HfNb8N9 (I4_1md, no. 109), far configuration
functional: r2SCAN
shortest Hf···Hf pair distance d_min: 5.073 Å